LAK on r²SCAN geometries predicts that an O atom (bonded to 3 In; 3.23 Å from the defect) at an O vacancy holding one H (charge -1; as H on metal; the missing O was bonded to 4 In; nearest metals In at 1.7 Å, In at 1.9 Å, In at 2.6 Å, In at 2.6 Å and In at 4.0 Å) in non-crystalline In–Ga–Zn oxide with [In]:[Ga]:[Zn] = 10:1:1 (remark: such values missed their lab check; a learned potential made the glass; it may ionize in a larger cell; metals trap two of the electrons, and in HSE06 such forms are almost never as stable as charge +1) has a ¹⁷O quadrupolar coupling constant C_Q of 5.09 MHz.
PBEsol on HSE06 geometries gives an oxygen-on-nitrogen substitution neighboring a carbon-on-nitrogen substitution in 2H-aluminium nitride (charge +1, spin 1/2, about C1 symmetry, nucleus: Al with 3 N at 1.87 to 1.91 Å and 1 C at 1.95 Å, 1.95 Å from the atom with the most spin) (remark: the isotropic part lacks core polarization) an isotropic component of the aluminum-27 hyperfine interaction of -1.55 MHz and a ²⁷Al anisotropic hyperfine constant b (A∥ = a + 2b) of 6.21 MHz.
r²SCAN on r²SCAN+rVV10 geometries gives an N atom (bonded to 2 C and Ta, and to Si of the surface) of intact adsorbed Ta(NMe2)5 on Si(100)-(2×1), with one F on each dimer atom (coverage 0.85 per nm²) (remark: at best metastable, as a reacted form is lower) a Bader atomic charge q(N) in the electronic ground state of -1.44 e, a Q_Bader of N (final state, incl. core-hole charge) of -1.29 e and a change in adsorbate Bader electron population from the ground state to the core-hole state (overestimates electron transfer) of 0.22.
binary-encounter-Bethe (BEB) theory on G0W0 levels//ωB97X-D3(BJ) predicts that gaseous SnHBr3 (name: tribromohydridotin) (remark: not checked against measurements) has a total ionization cross section at an incident electron energy of 100 eV of 15.4 Å², a total ionization cross section at an incident electron energy of 200 eV of 11.3 Å², a total ionization cross section at an incident electron energy of 500 eV of 6.25 Å² and a total ionization cross section at an incident electron energy of 1000 eV of 3.69 Å².
DFT-r2SCAN gives Mn migration by the vacancy mechanism in OsAl (Pm-3m) (on Os's site, paired with a vacancy of Os) a QTAIM (Bader) net atomic charge of Mn at the saddle point of 0.19 e, a transition-state manganese magnetic moment of 3.38 μB, a saddle-point relaxation volume of 3.7 Å³, a d_min(Mn-Al) at the TS of 2.64 Å and a d_min(Mn-Os) at the TS of 2.86 Å.
RPBE//r²SCAN+rVV10 predicts that the removal of one surface atom as ZrCl4(g) on restructured bare (001) surface of monoclinic ZrO2 following uptake of 5.6 HCl per nm² (A = 1.07 nm² per surface cell) (remark: not checked against measurements; a rebuilt layer, which a real surface needn't reach; an upper bound) has a minimum removal energy over the sites sampled, any ligands coming from the surface of 0.63 eV.
r²SCAN-D4/SMD//B3LYP-D4 gives the aqueous cleavage of the Ti-N bond of Ti(OOH)(OH)2-NHTi(OH)3 (a cluster model of titanium nitride in peroxide) by H2O2 (keeping its O-O bond) (3 additional explicit water molecules, 1 M etchant, pathway in which the metal first binds the incoming group) (remark: this method missed its lab check; the vibrations don't confirm a saddle; the metal has fewer neighbors than in many solids, so may react far more easily than its film; the metal may hold too few waters; ωB97M-V's barriers on metals are below measured ones; forms with a further bridge, which can be much lower, were left out) an effective activation Gibbs energy at 25 °C (maximum rise above the lowest preceding minimum, reactants included) of 39.8 kJ mol⁻¹ and a common logarithm of the transition-state theory (TST) rate per bond per second in 1 molar etchant at 25 °C of 5.8.
r²SCAN on HSE06 geometries gives a tungsten-on-hafnium substitution in ferroelectric orthorhombic hafnium(IV) oxide (charge +1, spin 1/2, about C1 symmetry, nucleus: O with 1 W at 2.06 Å and 3 Hf at 2.16 to 2.30 Å, 2.06 Å from the atom with the most spin) (remark: the electron may be partly the host's own; in a test radical the isotropic part was over 25% off the all-electron value) a Fermi contact hyperfine coupling a_iso of ¹⁷O of -3.36 MHz and a ¹⁷O dipolar hyperfine coupling T (A∥ = a_iso + 2T) of -4.72 MHz.
rev-vdW-DF2 predicts that the band of the O-H stretch of OH bonded to Si (one mode per cell) at the reacting site after the step Al-O-H* + HfCl4 → Al-O-HfCl3* + HCl (earlier: AlMe3 monomer binds at O-H and loses Me as CH4, then H2O replaces the grafted group's Me with OH, releasing CH4 (twice)) on α-cristobalite SiO2(101) surface with 4.9 single silanol groups per nm² (A_cell = 1.6 nm²) (remark: not checked against measurements; the product may have lower forms) has an integrated IR absorption intensity per cell, polarised along the surface normal of 8.1 km/mol.
DFT-HSE06 gives a magnesium-on-silicon substitution neighboring a beryllium-on-silicon substitution in 4H-carborundum (4H polytype, charge 0, spin 1, on the hexagonal site of Si and the hexagonal site of Si, about C1 symmetry, nucleus: Mg with 4 C at 2.13 to 2.16 Å, part of the defect, 2.13 Å from the atom with the most spin) (remark: may be spin-contaminated; the isotropic part lacks core polarization) an isotropic part of the ²⁵Mg hyperfine tensor of 11.6 MHz and an anisotropic ²⁵Mg hyperfine coupling constant b (A∥ = a + 2b) of 0.65 MHz.
DD-PBE0 on HSE06 geometries predicts that a copper interstitial neighboring a carbon-on-oxygen substitution in sapphire (aluminum(III) oxide) (charge 0, spin 1/2, about C1 symmetry, nucleus: Al with 5 O at 1.87 to 2.04 Å and 1 C at 1.97 Å, 3.55 Å from the atom with the most spin) (remark: the isotropic part lacks core polarization) has an isotropic component of the aluminum-27 hyperfine interaction of 42.0 MHz and a ²⁷Al anisotropic hyperfine constant b (A∥ = a + 2b) of 3.89 MHz.
harmonic transition-state theory on rev-vdW-DF2 predicts that the reaction CHCCHCCHO* → CHCCHCCH* + O* on Rh(100) (remark: this method missed its lab check on barriers) has a log10 k_fwd (s⁻¹) at 200 °C of 1.8, a log10 k_fwd (s⁻¹) at 300 °C of 3.8, a log10 k_fwd (s⁻¹) at 400 °C of 5.2 and a base-10 logarithm of the per-site reverse rate constant in s⁻¹ at 300 °C and unit coverages of 4.6.
dielectric-dependent range-separated hybrid r²SCAN predicts that the intralayer interstitial N_i in unsupported monolayer InSe (remark: such values missed their lab check) has a (1+/0) CTL above the VBM of 0.76 eV, a (1+/0) CTL below the CBM of 2.42 eV, a vacuum-aligned ε(+1/0) of -6.19 eV, a (0/1-) CTL above the VBM of 1.79 eV, a (0/1-) CTL below the CBM of 1.39 eV and a vacuum-aligned ε(0/-1) of -5.15 eV.
r²SCAN+rVV10//rev-vdW-DF2 predicts that SiH2Cl2 adsorbed on Si-terminated PtSi(011) (axes b < a < c) precovered with 6.3 Cl per nm² (lateral cell area: 1.58 nm²) (remark: the same calculation in rev-vdW-DF2 missed its lab check on clean surfaces; the surface itself rearranges) has an adsorption energy E_ads (negative = bound) of -0.31 eV and a change in adsorption energy relative to the clean surface (positive = weaker binding) of 0.09 eV.
DFT-PBEsol predicts that an isolated Pt adatom at the B-type step (triangular microfacet) on Ir(111) (remark: the same calculation in r2SCAN+rVV10 missed its lab check on barriers) has a hopping activation energy on the upper side of the step, on the terrace of 0.301 eV, a step-edge diffusion barrier (hopping along the step's foot) of 0.945 eV, a descent saddle-point energy for the hop mechanism, relative to the upper-edge adsorption site of 0.447 eV, an ESB for a descending hop (descent transition state relative to terrace transition state) of -0.070 eV, an activation energy for step descent via the exchange mechanism, starting at the upper edge of 1.020 eV and an Ehrlich–Schwoebel barrier for exchange (step-descent saddle energy minus terrace saddle energy) of 0.504 eV.
HSE06 ΔSCF gives an O atom (bonded to 1 Ga at 1.81 Å, 1 Al at 1.83 Å and 1 Mg at 1.94 Å; bonded to the added Mg; 0.3 Å into the amorphous Al2O3 from the interface) at a Ga dangling bond (backed by two As and one O) with Mg in place of the Ga (charge +2; 0.2 Å into the amorphous Al2O3 from the interface) in a stack of Al2O3 on the Ga-terminated (001) face of GaAs (remark: atoms' shifts narrowly missed their lab check; one small model of the interface; includes a wider rearrangement of the stack; atoms move off their sites; the defect has rebonded away from its first site) an O 1s core-level shift relative to the same atom in the defect-free structure of 0.98 eV.